Calculated properties

## SbOF3 (P-1)
r2SCAN+rVV10 results
mean phonon frequency ⟨ω⟩ for Sb atoms: 235 1/cm
mean phonon frequency ⟨ω⟩ for O atoms: 483 1/cm
mean phonon frequency ⟨ω⟩ for F atoms: 330 1/cm

## Ta2VF12 (P-1)
r2SCAN+U+rVV10 results
mean phonon frequency ⟨ω⟩ for Ta atoms: 178 1/cm
mean phonon frequency ⟨ω⟩ for V atoms: 268 1/cm
mean phonon frequency ⟨ω⟩ for F atoms: 325 1/cm

## CaTiSiO5 (C2/c)
DFT-r2SCAN results
mean phonon frequency ⟨ω⟩ for Ca atoms: 199 1/cm
mean phonon frequency ⟨ω⟩ for Ti atoms: 310 1/cm
mean phonon frequency ⟨ω⟩ for Si atoms: 579 1/cm
mean phonon frequency ⟨ω⟩ for O atoms: 476 1/cm

## Mg3Ni20P6 (Fm-3m)
DFT-r2SCAN results
first moment of the normalized phonon density of states: 235 1/cm
Debye temperature Θ_D based on the mean phonon frequency ⟨ω⟩: 451 K
largest gap in the phonon spectrum: 89 1/cm
zero-point energy correction: 43.7 meV atom⁻¹
constant-volume specific heat capacity at 298 K: 0.447 J/g·K

## MgFeTi4O10 (Amm2)
r2SCAN+U results
mean phonon frequency ⟨ω⟩ for Mg atoms: 326 1/cm
mean phonon frequency ⟨ω⟩ for Fe atoms: 201 1/cm
mean phonon frequency ⟨ω⟩ for Ti atoms: 317 1/cm
mean phonon frequency ⟨ω⟩ for O atoms: 439 1/cm

## Cu2PdO4 (P-1)
DFT-r2SCAN results
mean phonon frequency ⟨ω⟩ for Cu atoms: 206 1/cm
mean phonon frequency ⟨ω⟩ for Pd atoms: 241 1/cm
mean phonon frequency ⟨ω⟩ for O atoms: 437 1/cm

## SrNi2TeO6 (R3)
r2SCAN+U results
mean phonon frequency ⟨ω⟩ for Sr atoms: 149 1/cm
mean phonon frequency ⟨ω⟩ for Ni atoms: 210 1/cm
mean phonon frequency ⟨ω⟩ for Te atoms: 253 1/cm
mean phonon frequency ⟨ω⟩ for O atoms: 447 1/cm

## Heusler Ni2MnSn
DFT-r2SCAN results
mean phonon frequency ⟨ω⟩ for Ni atoms: 147 1/cm
mean phonon frequency ⟨ω⟩ for Mn atoms: 186 1/cm
mean phonon frequency ⟨ω⟩ for Sn atoms: 144 1/cm

## Ag6PtF12 (R-3)
DFT-r2SCAN results
first moment of the normalized phonon density of states: 197 1/cm
Debye temperature Θ_D based on the mean phonon frequency ⟨ω⟩: 378 K
largest gap in the phonon spectrum: 159 1/cm
zero-point energy correction: 36.6 meV atom⁻¹
constant-volume specific heat capacity at 298 K: 0.400 J/g·K

## Ag6ZrF12 (R-3)
DFT-r2SCAN results
mean phonon frequency ⟨ω⟩ for Ag atoms: 99 1/cm
mean phonon frequency ⟨ω⟩ for Zr atoms: 223 1/cm
mean phonon frequency ⟨ω⟩ for F atoms: 215 1/cm

## Ba4CaSe5 (R-3m)
r2SCAN+rVV10 results
mean phonon frequency ⟨ω⟩ for Ba atoms: 90 1/cm
mean phonon frequency ⟨ω⟩ for Ca atoms: 149 1/cm
mean phonon frequency ⟨ω⟩ for Se atoms: 113 1/cm

## CdGeN2 (I-42d)
DFT-r2SCAN results
mean phonon frequency ⟨ω⟩ for Cd atoms: 127 1/cm
mean phonon frequency ⟨ω⟩ for Ge atoms: 275 1/cm
mean phonon frequency ⟨ω⟩ for N atoms: 562 1/cm

## SrGa2B2O7 (Cmcm)
DFT-r2SCAN results
mean phonon frequency ⟨ω⟩ for Sr atoms: 125 1/cm
mean phonon frequency ⟨ω⟩ for Ga atoms: 249 1/cm
mean phonon frequency ⟨ω⟩ for B atoms: 908 1/cm
mean phonon frequency ⟨ω⟩ for O atoms: 508 1/cm

## DyCoO3 (Pnma)
r2SCAN+U results
mean phonon frequency ⟨ω⟩ for Dy atoms: 142 1/cm
mean phonon frequency ⟨ω⟩ for Co atoms: 329 1/cm
mean phonon frequency ⟨ω⟩ for O atoms: 472 1/cm

## monoclinic GaTe (C2/m)
r2SCAN+rVV10 results
mean phonon frequency ⟨ω⟩ for Ga atoms: 162 1/cm
mean phonon frequency ⟨ω⟩ for Te atoms: 107 1/cm

## IOF3 (P212121)
r2SCAN+rVV10 results
mean phonon frequency ⟨ω⟩ for I atoms: 207 1/cm
mean phonon frequency ⟨ω⟩ for O atoms: 434 1/cm
mean phonon frequency ⟨ω⟩ for F atoms: 279 1/cm

## Zn2Sn2As3N (C2)
DFT-r2SCAN results
mean phonon frequency ⟨ω⟩ for Zn atoms: 148 1/cm
mean phonon frequency ⟨ω⟩ for Sn atoms: 144 1/cm
mean phonon frequency ⟨ω⟩ for As atoms: 174 1/cm
mean phonon frequency ⟨ω⟩ for N atoms: 469 1/cm

## Lu3(SeO3)4F (P63)
DFT-r2SCAN results
mean phonon frequency ⟨ω⟩ for Lu atoms: 128 1/cm
mean phonon frequency ⟨ω⟩ for Se atoms: 268 1/cm
mean phonon frequency ⟨ω⟩ for O atoms: 435 1/cm
mean phonon frequency ⟨ω⟩ for F atoms: 299 1/cm

## Bi2(SO4)3 (C2/c)
DFT-r2SCAN results
mean phonon frequency ⟨ω⟩ for Bi atoms: 89 1/cm
mean phonon frequency ⟨ω⟩ for S atoms: 671 1/cm
mean phonon frequency ⟨ω⟩ for O atoms: 493 1/cm

## brownmillerite Ca2FeGaO5
r2SCAN+U results
mean phonon frequency ⟨ω⟩ for Ca atoms: 215 1/cm
mean phonon frequency ⟨ω⟩ for Fe atoms: 253 1/cm
mean phonon frequency ⟨ω⟩ for Ga atoms: 250 1/cm
mean phonon frequency ⟨ω⟩ for O atoms: 411 1/cm

## Na2CaV4O12 (P4/nbm)
DFT-r2SCAN results
mean phonon frequency ⟨ω⟩ for Na atoms: 171 1/cm
mean phonon frequency ⟨ω⟩ for Ca atoms: 200 1/cm
mean phonon frequency ⟨ω⟩ for V atoms: 402 1/cm
mean phonon frequency ⟨ω⟩ for O atoms: 433 1/cm

## NiAs-type AlP (P63/mmc)
DFT-r2SCAN results
mean phonon frequency ⟨ω⟩ for Al atoms: 243 1/cm
mean phonon frequency ⟨ω⟩ for P atoms: 270 1/cm

## BaSrAg2As2 (P-3m1)
r2SCAN+rVV10 results
first moment of the normalized phonon density of states: 109 1/cm
Debye temperature Θ_D based on the mean phonon frequency ⟨ω⟩: 210 K
largest gap in the phonon spectrum: 0 1/cm
zero-point energy correction: 20.3 meV atom⁻¹
constant-volume specific heat capacity at 298 K: 0.247 J/g·K

## orthorhombic CuTa2O6 (Pmmm)
DFT-r2SCAN results
mean phonon frequency ⟨ω⟩ for Cu atoms: 209 1/cm
mean phonon frequency ⟨ω⟩ for Ta atoms: 170 1/cm
mean phonon frequency ⟨ω⟩ for O atoms: 450 1/cm